When Sn substituting for Zn in CaZnIn5 (P4/mmm) (1 in 4) is calculated with DFT (PBEsol), the substitution energy is 0.34 eV. When a zinc substitutional on cadmium in MgCdSi2P4 (I-4, no. 82) (1/4 substitution) is calculated with hybrid DFT (HSE06) (remark: doubtful: it includes the strain energy of another functional's geometry), the substitution energy is -0.26 eV. We ran DFT (r2SCAN) on a lithium substitutional on magnesium (site 2 of 3) in Mg5Sb (Cmmm, no. 65) (1/30 substitution) and found that its substitution energy is -0.36 eV. When Si substituting for Sn in ScPdCuSn (F-43m) (1 in 8) is calculated with r²SCAN+rVV10, the substitution energy is 0.19 eV.